Simulation summary

LaPt2GeSi, (010) film, about 11 Å thick ({100} on the underlying tetragonal axes), with Lu for the outermost La
functional: DFT-PBE
density of states within about 0.2 eV of the Fermi level: 0.503 states/eV per atom

monoclinic In₂GeSiO₇ (Cm), point defect Mg_In, doped with 16.7% magnesium
functional: DFT-PBEsol
net spin moment of the cell: 0.999 μB
largest spin moment on one atom: 0.248 μB

polar orthorhombic ZrO₂, (100) face, 10.5 Å thick film
functional: PW91
remark: doubtful: it includes the strain energy of another functional's geometry
surface energy: 1.1 J/m2
expt.: ZrO2 (monoclinic, P21/c): mean surface energy = 1.9 J/m² (surface enthalpy, derived from experimental data)

PtS2 (P-3m1), sheet, 1 layer
functional: PBE+D3(BJ)
ionization energy: 6.3 eV

Al₂TeSe, point defect Sb_Se in a sheet, 1/9 substitution
functional: MACE-MPA-0+D3(BJ) (machine-learned potential)
substitution energy: 1.6 eV

tetragonal intermetallic Fe₂CoNi (P4/mmm), (110) face, 6.1 Å thick film
functional: DFT-PBE
surface energy: 2.3 J/m2

4H-SiC (P6₃mc)
functional: DFT-PBEsol
lattice constant a: 3.084 Å
lattice constant c: 10.10 Å
expt.: a = 3.079, c = 10.073 Å (4H)

zinc-blende AlSb, (110) face, 6.5 Å thick film
functional: MACE-MPA-0+D3(BJ) (machine-learned potential)
surface energy: 0.7 J/m2

monoclinic NbMoS₄ (niobium molybdenum sulfide) (C2/m), 2D slab, 2 ML
functional: vdW-DF-C09
density of states within about 0.2 eV of the Fermi level: 0.506 states/eV per atom

tetragonal intermetallic AlNbCo₆ (P4/mmm), neutral point defect V_Al, 32-atom cell, chemical potentials of the pure elements
functional: DFT (r2SCAN)
remark: doubtful: it includes the strain energy of another functional's geometry
defect formation energy: 1.8 eV

B2 CoFe (Pm-3m), (110) surface, 9.9 Å film
functional: DFT (r2SCAN)
work function: 5.0 eV

trigonal CdZn₃S₂Se₂ (P3m1)
functional: PBE0@PBE
theoretical smallest direct gap: 2.366 eV